{"compound": "gaseous RuMe2", "system": "name: dimethylruthenium", "method": "binary-encounter-Bethe (BEB) theory on G0W0 levels//ωB97X-D3(BJ)", "remark": "not checked against measurements", "Maxwellian electron-impact ionization rate coefficient at T_e = 2 eV [m³/s]": 1.1e-15, "Maxwellian electron-impact ionization rate coefficient at T_e = 3 eV [m³/s]": 6.3e-15, "Maxwellian electron-impact ionization rate coefficient at T_e = 5 eV [m³/s]": 3.1e-14, "Maxwellian electron-impact ionization rate coefficient at T_e = 10 eV [m³/s]": 1.3e-13}
{"compound": "gaseous WCl2Br", "system": "name: bromodichlorotungsten", "method": "binary-encounter-Bethe (BEB) theory on G0W0 levels//ωB97X-D3(BJ)", "remark": "not checked against measurements", "Maxwellian electron-impact ionization rate coefficient at T_e = 2 eV [m³/s]": 5.8e-16, "Maxwellian electron-impact ionization rate coefficient at T_e = 3 eV [m³/s]": 4.4e-15, "Maxwellian electron-impact ionization rate coefficient at T_e = 5 eV [m³/s]": 2.7e-14, "Maxwellian electron-impact ionization rate coefficient at T_e = 10 eV [m³/s]": 1.3e-13}
{"compound": "gaseous Si(nBu)F3", "system": "name: butyltrifluorosilane", "method": "binary-encounter-Bethe (BEB) theory on G0W0 levels//ωB97X-D3(BJ)", "remark": "not checked against measurements", "Maxwellian electron-impact ionization rate coefficient at T_e = 2 eV [m³/s]": 1.3e-16, "Maxwellian electron-impact ionization rate coefficient at T_e = 3 eV [m³/s]": 1.6e-15, "Maxwellian electron-impact ionization rate coefficient at T_e = 5 eV [m³/s]": 1.4e-14, "Maxwellian electron-impact ionization rate coefficient at T_e = 10 eV [m³/s]": 9e-14}
{"compound": "gaseous MoCp2Br2", "system": "name: dibromobis(cyclopentadienyl)molybdenum", "method": "binary-encounter-Bethe (BEB) theory on G0W0 levels//ωB97X-D3(BJ)", "remark": "not checked against measurements", "Maxwellian electron-impact ionization rate coefficient at T_e = 2 eV [m³/s]": 2.9e-15, "Maxwellian electron-impact ionization rate coefficient at T_e = 3 eV [m³/s]": 1.6e-14, "Maxwellian electron-impact ionization rate coefficient at T_e = 5 eV [m³/s]": 8e-14, "Maxwellian electron-impact ionization rate coefficient at T_e = 10 eV [m³/s]": 3.4e-13}
{"compound": "gaseous Ru(allyl)Cl(CO)2", "system": "name: (allyl)dicarbonylchlororuthenium", "method": "binary-encounter-Bethe (BEB) theory on G0W0 levels//ωB97X-D3(BJ)", "remark": "not checked against measurements", "Maxwellian electron-impact ionization rate coefficient at T_e = 2 eV [m³/s]": 7.5e-16, "Maxwellian electron-impact ionization rate coefficient at T_e = 3 eV [m³/s]": 5.5e-15, "Maxwellian electron-impact ionization rate coefficient at T_e = 5 eV [m³/s]": 3.3e-14, "Maxwellian electron-impact ionization rate coefficient at T_e = 10 eV [m³/s]": 1.6e-13}
{"compound": "gaseous SnH3(tBu)", "system": "name: (tert-butyl)trihydridotin", "method": "binary-encounter-Bethe (BEB) theory on G0W0 levels//ωB97X-D3(BJ)", "remark": "not checked against measurements", "Maxwellian electron-impact ionization rate coefficient at T_e = 2 eV [m³/s]": 4.2e-16, "Maxwellian electron-impact ionization rate coefficient at T_e = 3 eV [m³/s]": 3.6e-15, "Maxwellian electron-impact ionization rate coefficient at T_e = 5 eV [m³/s]": 2.4e-14, "Maxwellian electron-impact ionization rate coefficient at T_e = 10 eV [m³/s]": 1.3e-13}
{"compound": "gaseous Y(NH2)(OiPr)2", "system": "name: amidodiisopropoxoyttrium", "method": "binary-encounter-Bethe (BEB) theory on Hartree-Fock orbitals with an ωB97M-V threshold", "remark": "not checked against measurements", "Maxwellian electron-impact ionization rate coefficient at T_e = 2 eV [m³/s]": 5.4e-16, "Maxwellian electron-impact ionization rate coefficient at T_e = 3 eV [m³/s]": 4.4e-15, "Maxwellian electron-impact ionization rate coefficient at T_e = 5 eV [m³/s]": 3e-14, "Maxwellian electron-impact ionization rate coefficient at T_e = 10 eV [m³/s]": 1.6e-13}
{"compound": "gaseous SnMeF3", "system": "name: trifluoro(methyl)tin", "method": "binary-encounter-Bethe (BEB) theory on G0W0 levels//ωB97X-D3(BJ)", "remark": "not checked against measurements", "Maxwellian electron-impact ionization rate coefficient at T_e = 2 eV [m³/s]": 3.9e-17, "Maxwellian electron-impact ionization rate coefficient at T_e = 3 eV [m³/s]": 6e-16, "Maxwellian electron-impact ionization rate coefficient at T_e = 5 eV [m³/s]": 6.3e-15, "Maxwellian electron-impact ionization rate coefficient at T_e = 10 eV [m³/s]": 4.6e-14}